| compound | space group | system | theory | remark | result |
|---|---|---|---|---|---|
| platinic oxide (PtO2) | Fm-3m, cubic | - | rSCAN | - | electronic density of states near the Fermi level (within about 0.2 eV) 0.523 states/eV per atom; ⟨vF⟩ 5.010 10⁵ m/s |
| MnFe2Ni | P4/mmm, tetragonal | - | DFT (LDA) | doubtful | electronic density of states near the Fermi level (within about 0.2 eV) 1.338 states/eV per atom; ⟨vF⟩ 2.825 10⁵ m/s; spin polarisation of the electronic states near the Fermi level -2.32 %; largest on-site spin moment 1.219 μ_B |
| Nb2Mo2CAs3 | P3m1, trigonal | - | SCAN | - | electronic density of states near the Fermi level (within about 0.2 eV) 0.396 states/eV per atom |
| IrNiSi4 | P4/mmm, tetragonal | - | LAK | - | electronic density of states near the Fermi level (within about 0.2 eV) 0.167 states/eV per atom |
| In2NAs | P3m1, trigonal | - | r2SCAN+D3(BJ) | - | electronic density of states near the Fermi level (within about 0.2 eV) 0.169 states/eV per atom |
| ordered W0.25Mo0.75Co | P-6m2, hexagonal | - | DFT (LDA) | - | electronic density of states near the Fermi level (within about 0.2 eV) 1.142 states/eV per atom; spin polarisation of the electronic states near the Fermi level -9.92 %; largest on-site spin moment 0.387 μ_B |
| 1T-titanium(IV) selenide | P-3m1, trigonal | pressure: 4 GPa | PBE+D3(BJ) | - | electronic density of states near the Fermi level (within about 0.2 eV) 0.318 states/eV per atom; ⟨vF⟩ 4.655 10⁵ m/s |
| NbC | P-6m2 | - | PW91 | - | electronic density of states near the Fermi level (within about 0.2 eV) 0.833 states/eV per atom; ⟨vF⟩ 3.581 10⁵ m/s |
| ZrW2 | Fd-3m, cubic | - | DFT-r2SCAN | - | electronic density of states near the Fermi level (within about 0.2 eV) 0.422 states/eV per atom |
| Zr2NbC3 | Immm | - | DFT-PBE | - | electronic density of states near the Fermi level (within about 0.2 eV) 0.277 states/eV per atom |
| ZrCuPb2 | P4/nmm, tetragonal | - | DFT-PBEsol | - | electronic density of states near the Fermi level (within about 0.2 eV) 0.510 states/eV per atom |
| δ′-NbN | P63/mmc | +1.6% biaxial strain in the (0001) plane, other dimensions held | DFT-PBEsol | - | electronic density of states near the Fermi level (within about 0.2 eV) 0.219 states/eV per atom; ⟨vF⟩ 4.725 10⁵ m/s; elastic strain energy 13.61 meV atom⁻¹; direction-averaged in-plane stress σip (positive for tension) 12.51 GPa |
| MoNiSi4 | R-3m | at 2.5 GPa | rSCAN | doubtful | electronic density of states near the Fermi level (within about 0.2 eV) 0.206 states/eV per atom |
| RuIrBr6 | P-31m, trigonal | - | DFT (LDA) | doubtful | electronic density of states near the Fermi level (within about 0.2 eV) 0.276 states/eV per atom |
| TiTaGe2Si2 | F222, orthorhombic | -2.25% axial strain in the [100] direction | DFT-PBEsol | - | electronic density of states near the Fermi level (within about 0.2 eV) 0.276 states/eV per atom; elastic strain energy 8.036 meV atom⁻¹; longitudinal stress in uniaxial tension (+) or compression (−) -7.607 GPa |
| CrB-type strontium monosilicide | - | - | DFT-PBE | - | electronic density of states near the Fermi level (within about 0.2 eV) 0.385 states/eV per atom; ⟨vF⟩ 3.693 10⁵ m/s |